DFT results

monoclinic SbO2F (Cc) | DFT-r2SCAN (remark: signs depend on the cell's orientation) | piezoelectric stress coefficient e31 -0.14 C/m² | piezoelectric stress coefficient e32 0.12 C/m² | piezoelectric stress coefficient e33 0.23 C/m² | piezoelectric stress coefficient e35 0.54 C/m²
monoclinic Ca2LaRuO6 (Pc) | r²SCAN and HSE06 (remark: signs depend on the cell's orientation) | piezoelectric stress coefficient e31 -0.13 C/m² | piezoelectric stress coefficient e32 0.15 C/m² | piezoelectric stress coefficient e33 0.04 C/m² | piezoelectric stress coefficient e35 -0.26 C/m²
orthorhombic SmBS3 (Pna21) | DFT-r2SCAN (remark: signs depend on the cell's orientation) | piezoelectric stress coefficient e15 -0.34 C/m² | piezoelectric stress coefficient e24 -0.08 C/m² | piezoelectric stress coefficient e31 -0.18 C/m² | piezoelectric stress coefficient e32 -0.18 C/m² | piezoelectric stress coefficient e33 -0.02 C/m²
tetragonal MgCdZn2O4 (I-42m) | DFT-r2SCAN (remark: signs depend on the cell's orientation) | piezoelectric stress coefficient e14 0.87 C/m² | piezoelectric stress coefficient e36 0.83 C/m²
monoclinic Cu2Al2TeSe3 (C2) | DFT-r2SCAN (remark: signs depend on the cell's orientation) | piezoelectric stress coefficient e14 0.01 C/m² | piezoelectric stress coefficient e16 0.01 C/m² | piezoelectric stress coefficient e21 0.04 C/m² | piezoelectric stress coefficient e22 -0.01 C/m² | piezoelectric stress coefficient e23 -0.01 C/m² | piezoelectric stress coefficient e25 -0.01 C/m²
hexagonal lithium strontium orthophosphate (LiSrPO4) (P61) | DFT-r2SCAN (remark: signs depend on the cell's orientation) | piezoelectric stress coefficient e14 -0.09 C/m² | piezoelectric stress coefficient e15 -0.09 C/m² | piezoelectric stress coefficient e31 0.06 C/m² | piezoelectric stress coefficient e33 0.26 C/m²
rhombohedral CaMgSc4S8 (R3m) | DFT-r2SCAN (remark: signs depend on the cell's orientation) | piezoelectric stress coefficient e15 -0.20 C/m² | piezoelectric stress coefficient e22 0.26 C/m² | piezoelectric stress coefficient e31 -0.21 C/m² | piezoelectric stress coefficient e33 0.46 C/m²
orthorhombic Bi2GeO5 (Cmc21) | DFT-r2SCAN (remark: signs depend on the cell's orientation) | piezoelectric stress coefficient e15 -0.34 C/m² | piezoelectric stress coefficient e24 1.49 C/m² | piezoelectric stress coefficient e31 1.78 C/m² | piezoelectric stress coefficient e32 2.27 C/m² | piezoelectric stress coefficient e33 3.08 C/m²
monoclinic SrCa2(TeO3)3 (P21) | DFT-r2SCAN (remark: signs depend on the cell's orientation) | piezoelectric stress coefficient e34 -0.16 C/m² | piezoelectric stress coefficient e36 0.07 C/m²
tetragonal BeZnGe2As4 (I-4) | DFT-r2SCAN (remark: signs depend on the cell's orientation) | piezoelectric stress coefficient e14 -0.13 C/m² | piezoelectric stress coefficient e15 0.02 C/m² | piezoelectric stress coefficient e31 0.03 C/m² | piezoelectric stress coefficient e36 -0.15 C/m²
orthorhombic PbGa2O4 (Ama2) | DFT-r2SCAN (remark: signs depend on the cell's orientation) | piezoelectric stress coefficient e15 -0.35 C/m² | piezoelectric stress coefficient e24 -0.39 C/m² | piezoelectric stress coefficient e31 -0.44 C/m² | piezoelectric stress coefficient e32 -0.27 C/m² | piezoelectric stress coefficient e33 0.17 C/m²
triclinic Cu3Fe4V6O24 (P1) | r²SCAN+U and HSE06 (remark: signs depend on the cell's orientation) | piezoelectric stress coefficient e11 -0.12 C/m² | piezoelectric stress coefficient e12 0.00 C/m² | piezoelectric stress coefficient e13 0.02 C/m² | piezoelectric stress coefficient e14 0.03 C/m² | piezoelectric stress coefficient e15 -0.02 C/m² | piezoelectric stress coefficient e16 -0.03 C/m²
triclinic Be2(BO3)(OH)·H2O (P1) | r²SCAN+rVV10 and r²SCAN (remark: signs depend on the cell's orientation) | piezoelectric stress coefficient e11 0.09 C/m² | piezoelectric stress coefficient e12 -0.12 C/m² | piezoelectric stress coefficient e13 -0.06 C/m² | piezoelectric stress coefficient e14 0.02 C/m² | piezoelectric stress coefficient e15 0.41 C/m² | piezoelectric stress coefficient e16 0.25 C/m²
trigonal BaMnTeO6 (P312) | r²SCAN+U and HSE06 (remark: signs depend on the cell's orientation) | piezoelectric stress coefficient e14 -0.08 C/m² | piezoelectric stress coefficient e22 -0.32 C/m²
monoclinic C16H14K2N6O5 (C2) | r²SCAN+rVV10 and r²SCAN (remark: signs depend on the cell's orientation) | piezoelectric stress coefficient e34 0.00 C/m² | piezoelectric stress coefficient e36 -0.01 C/m²
orthorhombic Ag3SbS4 (Pmn21) | DFT-r2SCAN (remark: signs depend on the cell's orientation) | piezoelectric stress coefficient e15 0.19 C/m² | piezoelectric stress coefficient e24 0.20 C/m² | piezoelectric stress coefficient e31 0.20 C/m² | piezoelectric stress coefficient e32 0.29 C/m² | piezoelectric stress coefficient e33 -0.49 C/m²